1. amorphous InGaZnO4, O atom (bonded to 2 In and 1 Ga; 3.14 Å from the defect) at interstitial H (charge -1; as H on metal; nearest metals In at 1.9 Å, In at 2.2 Å, Ga at 2.6 Å, Ga at 2.6 Å and Zn at 2.8 Å): HSE06 on r²SCAN geometries (remark: such values missed their lab check; a learned potential made the glass; usually not the lowest form at this charge) C_Q (e²qQ/h) of ¹⁷O 5.73 MHz
2. amorphous mixed oxide of indium, gallium and zinc in the atomic proportions 1:4:1, O atom (bonded to 3 Ga; 3.53 Å from the defect) at an O vacancy holding one H (charge -1; as H on metal; the missing O was bonded to 1 In and 2 Ga; nearest metals Ga at 1.4 Å, In at 1.9 Å, Ga at 2.1 Å, In at 3.4 Å and Ga at 3.5 Å): DFT (r2SCAN) (remark: such values missed their lab check; a learned potential made the glass; metals trap two of the electrons, and in HSE06 such forms are almost never as stable as charge +1) C_Q (e²qQ/h) of ¹⁷O 5.07 MHz, quadrupolar asymmetry 0.64
3. amorphous mixed oxide of indium, gallium and zinc in the atomic proportions 2:1:1, O atom (bonded to 1 In, 1 Ga and 1 Zn at 1.83 to 2.12 Å), undefected host, quenched structure no. 5: DFT (r2SCAN) (remark: such values missed their lab check; a learned potential made the glass) C_Q (e²qQ/h) of ¹⁷O 4.18 MHz, quadrupolar asymmetry 0.30
4. amorphous mixed oxide of indium, gallium and zinc in the atomic proportions 2:1:2, O atom (bonded to 2 In and 1 Ga; to 2 In, 1 Ga and 1 Zn without the defect; 3.73 Å from the defect) at interstitial H (charge -1; as H on metal; nearest metals Zn at 1.8 Å, In at 1.8 Å, Zn at 3.0 Å, Ga at 3.0 Å and In at 3.0 Å): HSE06 on r²SCAN geometries (remark: such values missed their lab check; a learned potential made the glass; usually not the lowest form at this charge; includes a lasting rearrangement of the glass) C_Q (e²qQ/h) of ¹⁷O -4.19 MHz
5. amorphous mixed oxide of indium, gallium and zinc in the atomic proportions 4:2:3, O atom (neighbours Zn at 1.93 Å (which has 4 O), Zn at 2.06 Å (4 O), Zn at 2.07 Å (4 O), In at 2.18 Å (5 O); 2.58 Å from the defect) at an O vacancy (charge +2; the missing O was bonded to 2 In and 2 Zn; nearest metals In at 2.2 Å, Zn at 2.3 Å, Zn at 2.4 Å, In at 2.5 Å and In at 3.4 Å): LAK on r²SCAN geometries (remark: such values missed their lab check; a learned potential made the glass) C_Q (e²qQ/h) of ¹⁷O 2.87 MHz, quadrupolar asymmetry 0.40
6. amorphous In-Zn oxide (In:Zn = 1:3), O atom (bonded to 4 Zn; 2.64 Å from the defect) at interstitial H (charge -1; as H on metal; nearest metals Zn at 1.6 Å, Zn at 1.8 Å, Zn at 1.8 Å, Zn at 2.5 Å and Zn at 3.3 Å): HSE06 on r²SCAN geometries (remark: such values missed their lab check; a learned potential made the glass; usually not the lowest form at this charge) C_Q (e²qQ/h) of ¹⁷O 0.79 MHz
7. a-In-Ga-O (cation ratio In:Ga = 1:1), O atom (bonded to 2 In and 2 Ga; 3.17 Å from the defect) at an O vacancy holding one H (charge -1; as H on metal; the missing O was bonded to 3 In and 1 Ga; nearest metals Ga at 1.7 Å, In at 1.8 Å, In at 2.5 Å, Ga at 3.6 Å and Ga at 3.7 Å): DFT (r2SCAN) (remark: such values missed their lab check; a learned potential made the glass; metals trap two of the electrons, and in HSE06 such forms are almost never as stable as charge +1) C_Q (e²qQ/h) of ¹⁷O 2.27 MHz, quadrupolar asymmetry 0.34
8. a-In-Ga-O (cation ratio In:Ga = 3:1), O atom (bonded to 3 In and 1 Ga; 3.22 Å from the defect) at interstitial H (charge -1; as H on metal; nearest metals In at 1.8 Å, In at 2.0 Å, Ga at 2.8 Å, In at 3.0 Å and Ga at 3.1 Å): DFT (r2SCAN) (remark: such values missed their lab check; a learned potential made the glass; usually not the lowest form at this charge) C_Q (e²qQ/h) of ¹⁷O 1.64 MHz, quadrupolar asymmetry 0.40
9. amorphous mixed oxide of indium, gallium and zinc in the atomic proportions 3:1:1, O atom (bonded to 3 In and 1 Ga; 3.24 Å from the defect) at interstitial H (charge -1; as a hydroxyl; nearest metals In at 2.4 Å, In at 2.5 Å, In at 2.9 Å, Ga at 2.9 Å and Ga at 3.3 Å): HSE06 on r²SCAN geometries (remark: such values missed their lab check; a learned potential made the glass; metals trap two of the electrons, and in HSE06 such forms are almost never as stable as charge +1) C_Q (e²qQ/h) of ¹⁷O 3.22 MHz
10. amorphous In-Ga-Zn oxide (In:Ga:Zn = 3:1:2), O atom (bonded to 4 In at 2.10 to 2.24 Å), defect-free, quenched sample 4: HSE06 on r²SCAN geometries (remark: such values missed their lab check; a learned potential made the glass; the sign means little, as η is near 1) C_Q (e²qQ/h) of ¹⁷O -1.75 MHz
11. amorphous mixed oxide of indium, gallium and zinc in the atomic proportions 1:2:1, O atom (bonded to 1 In and 2 Ga at 1.86 to 2.06 Å), undefected host, quenched structure no. 4: r²SCAN with semicore states (remark: such values missed their lab check; a learned potential made the glass) C_Q (e²qQ/h) of ¹⁷O 4.38 MHz
12. amorphous In-Ga-Zn oxide (In:Ga:Zn = 1:1:2), O atom (bonded to 2 In and 2 Zn at 1.84 to 2.12 Å), defect-free, quenched sample 2: HSE06 on r²SCAN geometries (remark: such values missed their lab check; a learned potential made the glass) C_Q (e²qQ/h) of ¹⁷O 2.25 MHz
13. a-In-Zn-O (cation ratio In:Zn = 2:1), O atom (neighbours Zn at 1.96 Å (which has 4 O), In at 2.12 Å (4 O), In at 2.19 Å (6 O), In at 2.56 Å (6 O); 2.78 Å from the defect) at an O vacancy holding one H (charge +1; as H on metal; the missing O was bonded to 3 In; nearest metals In at 1.8 Å, In at 2.1 Å, In at 3.5 Å, In at 3.6 Å and In at 3.6 Å): HSE06 on r²SCAN geometries (remark: such values missed their lab check; a learned potential made the glass; includes a lasting rearrangement of the glass) C_Q (e²qQ/h) of ¹⁷O -3.05 MHz, quadrupolar asymmetry 0.24
14. amorphous In2O3, O atom (bonded to 3 In; 2.69 Å from the defect) at an O vacancy (charge 0; the missing O was bonded to 4 In; nearest metals In at 1.8 Å, In at 2.0 Å, In at 2.6 Å, In at 3.0 Å and In at 3.7 Å): DFT (r2SCAN) (remark: such values missed their lab check; a learned potential made the glass; it may ionize in a larger cell) C_Q (e²qQ/h) of ¹⁷O 6.18 MHz, quadrupolar asymmetry 0.60
15. amorphous In-Zn oxide (In:Zn = 5:1), O atom (bonded to 3 In and 1 Zn; 2.57 Å from the defect) at an O vacancy holding two H (charge +2; as one H on metal and a hydroxyl; the missing O was bonded to 4 In and 1 Zn; nearest metals Zn at 2.0 Å, In at 2.3 Å, In at 2.6 Å, In at 2.7 Å and In at 2.8 Å): HSE06 on r²SCAN geometries (remark: such values missed their lab check; a learned potential made the glass) C_Q (e²qQ/h) of ¹⁷O 2.65 MHz
16. amorphous Ga-Zn oxide (Ga:Zn = 1:5), O atom (bonded to 4 Zn at 1.95 to 2.09 Å), defect-free, quenched sample 2: DFT (r2SCAN) (remark: such values missed their lab check; a learned potential made the glass; the sign means little, as η is near 1) C_Q (e²qQ/h) of ¹⁷O -2.01 MHz, quadrupolar asymmetry 0.98
17. amorphous mixed oxide of indium, gallium and zinc in the atomic proportions 4:1:1, O atom (bonded to 4 In at 2.09 to 2.46 Å), undefected host, quenched structure no. 3: LAK on r²SCAN geometries (remark: such values missed their lab check; a learned potential made the glass) C_Q (e²qQ/h) of ¹⁷O 3.36 MHz